Simulation summary

According to optPBE-vdW, NbMo3Se4Te4 [P3m1] has a DOS within ~0.4 eV of E_F of 0.361 states/eV per atom. According to HLE17, a neutral Al-on-Pt antisite in Mo3Co2PtAl2 [Pm] (32-atom cell) has a DOS within ~0.4 eV of E_F of 0.795 states/eV per atom, an electron spin polarization in an energy window around E_F of -20.55 %, a net spin magnetization integrated over the cell of 12.83 μ_B and a largest single-site spin moment (m_max) of 1.445 μ_B. At the HISS level, the neutral Y vacancy (11-fold site) in Y6NiSb2 [P-62m, #189] (27-atom supercell) shows a DOS within ~0.4 eV of E_F of 0.490 states/eV per atom, an electron spin polarization in an energy window around E_F of 22.97 % and a largest single-site spin moment (m_max) of 0.464 μ_B. At the r2SCAN level, the neutral Zr vacancy (5-fold site) in Zr5Sb3Se [P63/mcm, #193] (36-atom supercell) shows a DOS within ~0.4 eV of E_F of 0.567 states/eV per atom. According to HSE06, Re substituting for W in VWRhPt [Pmmm, #47] (1-in-8 replacement) has a DOS within ~0.4 eV of E_F of 0.405 states/eV per atom. At the HSE06 level, YCoGe [P4/nmm, #129] shows a DOS within ~0.4 eV of E_F of 0.306 states/eV per atom. At the r2SCAN level, a neutral In vacancy (3-fold site) in La3Rh2In3 [P-1] (32-atom cell) shows a DOS within ~0.4 eV of E_F of 0.528 states/eV per atom. According to vdW-DF-cx, Sr2CuZn7 [C222, #21] has a DOS within ~0.4 eV of E_F of 0.498 states/eV per atom. At the HSE12 level, the neutral vanadium vacancy (next to 4 Mo and 4 V) in V3Mo [Fm-3m, #225] (32-atom supercell) shows a DOS within ~0.4 eV of E_F of 0.905 states/eV per atom. According to r2SCAN+SOC, Al substituting for Ga (12-fold site) in CaPtGa5 [P4/mmm, #123] (1-in-20 replacement) has a DOS within ~0.4 eV of E_F of 0.280 states/eV per atom. At the PBEsol level, Si4C3Ge [Pmm2, #25] shows a DOS within ~0.4 eV of E_F of 0.109 states/eV per atom. According to SOGGA, Hf4Se7Te [P3m1, #156] has a DOS within ~0.4 eV of E_F of 0.198 states/eV per atom. At the BLYP level, MoWPt2 [C2/m, #12] shows a DOS within ~0.4 eV of E_F of 0.661 states/eV per atom. At the r2SCAN level, a neutral Fe vacancy in L12 Fe3Ni [Pm-3m] (32-atom cell) shows a DOS within ~0.4 eV of E_F of 0.841 states/eV per atom, an electron spin polarization in an energy window around E_F of -68.97 %, a net spin magnetization integrated over the cell of 70.7 μ_B and a largest single-site spin moment (m_max) of 2.929 μ_B. At the r2SCAN level, the neutral Ba vacancy in BaSrRhGe [R3m, #160] (28-atom supercell) shows a DOS within ~0.4 eV of E_F of 0.882 states/eV per atom. According to LDA, the neutral Ta vacancy in TaWSe3Te [P-6m2, #187] (36-atom supercell) has a DOS within ~0.4 eV of E_F of 0.356 states/eV per atom.